* beta-Si3N4, vacancy on the nitrogen sublattice paired with a vacancy on the silicon sublattice, N sublattice position coordinated by 3 Si atoms, mean separation 1.74 Å, total spin magnetization 0 μB (charge state -1), 1 μB (charge state -2), metastable state of the -2 defect: r2SCAN (remark: one charge is never the lowest (negative U); such values missed their lab check) E_rel (q = -2, from the q = -1 geometry) 3.07 eV
* elementary step Al(C2H5)3* + RhCl3* → Al(C2H5)3Cl* + RhCl2* on Al/Rh-terminated RhAl(110): RPBE//rev-vdW-DF2 (remark: only an estimate, as no saddle converged) E_TS − E_IS, with the reactants adsorbed separately as the initial state 0.71 eV
* cubic Mo (space group Im-3m), unsupported Ø 1.18 nm nanowire with [111] axial orientation, made, 19 atoms/cell: r2SCAN (remark: not checked against measurements) energy per atom relative to the bulk crystal at 0 K 1.069 eV atom⁻¹, surface excess energy based on nominal area at 0 K 3.22 J/m²
* O at the asymmetric 86° grain boundary (8 -9 1 5)/(4 -3 -1 -15) in hcp Ru, lowest arrangement found, 1.93 solute atoms per nm²: r2SCAN (remark: not checked against measurements; the solute changed the boundary's structure) per-solute average segregation energy vs. the ground-state site in bulk Ru, negative if bound -2.76 eV
* InP:Mg (F-43m, N_Mg = 6.1×10²⁰ cm⁻³, 3.12% of In sites), neutral dopant superlattice, r2SCAN+rVV10 cell parameters of the undoped host: r2SCAN (remark: not checked against measurements) spin–orbit coupling (SOC) contribution to the depth of E_F below the valence band top for the pure host with rigid bands at the same hole density 0.028 eV
* a-SiO2 (4.1 OH/nm²), H2O adsorbed on a full inhibitor layer of 1,2,4-triazole (bound by triazole + OH* → C2H2N3* + H2O; 3.4 per nm²), supercell area of 1.45 nm²: transition-state theory on optB88-vdW//r²SCAN+rVV10 (remark: r2SCAN+rVV10 missed its lab check on layers' densities and losses; one patch of a glass that a learned potential made; the slab has a lower form) Arrhenius activation energy of molecular desorption at 250 °C 0.52 eV, log10 of the molecular desorption rate constant in s⁻¹ at 150 °C 10.9, log10 of the molecular desorption rate constant in s⁻¹ at 250 °C 12.1, log10 of the molecular desorption rate constant in s⁻¹ at 350 °C 12.9
* zinc-blende GaP (space group F-43m), interstitial N: HSE06 (remark: a lower state may be missing; this method missed its lab check on levels) E_ZPL (hole capture, initial charge -1) 1.44 eV, relaxation energy for hole capture in charge state -1 0.40 eV, mean phonon energy of the q → q + 1 hole-capture transition with q = -1 29 meV, classical barrier for nonradiative hole capture in charge state -1 0.69 eV, PL peak position for radiative hole capture by the -1 charge state 1.05 eV, photoluminescence linewidth at 300 K for recombination of a valence-band hole with the defect in charge state -1 0.35 eV
* Si(111) surface covered with adsorbed hydrogen, reaction H* + H* → H2(g) (recombinative desorption) at two neighbouring top atoms (Si-H and Si-H), surface supercell of 1.15 nm²: r²SCAN+rVV10 ZPE correction to the barrier -0.11 eV, difference in zero-point energy between the separated products and the reactant state (products minus reactant) -0.16 eV
* a-HfO2 (6.7 OH/nm²), reaction O-H* + HfCp2Cl2 → O-Hf(C5H5)Cl2* + CpH (HfCp2Cl2 = dichlorobis(cyclopentadienyl)hafnium) at a full inhibitor layer of butanethiol (bound by BuSH + OH* → C4H9S* + H2O; 3.3 per nm²), supercell area of 1.19 nm²: HSE06-D3(BJ)//r²SCAN+rVV10 (remark: not checked against measurements; a surface atom is drawn up, over an unknown barrier; one patch of a glass that a learned potential made) ΔE_rxn (separated reactants → adsorbed products) 0.20 eV, ΔE_r for non-interacting reactants going to non-interacting products 0.44 eV
* hydrogen interstitial defect in amorphous In-Ga-Zn oxide of metal composition In:Ga:Zn = 4:2:3, mean of the samples: HISS + transition-state theory with r²SCAN prefactors (remark: a learned potential made the glass; the activation energy is too high, to judge by measurements) activation energy of diffusion for the defect in the +1 charge state, 100–400 °C 1.51 eV
* 2H-MoS2 (space group P6_3/mmc), copper at the molybdenum position: r²SCAN+rVV10 with HSE06 band edges (remark: such peaks were too low in GaN; this method missed its lab check on levels) emission peak energy for radiative electron capture in charge state 0 0.91 eV
* a free-standing (010) film of 6 cation layers cut from monoclinic (P21/c) ZrO2, with 2 H2O taken up on each face per 27 Å² cell: PBEsol on r²SCAN+rVV10 geometries (remark: not checked against measurements) formation energy relative to monoclinic P21/c bulk and gas-phase H2O at 0 K -54.9 meV per cation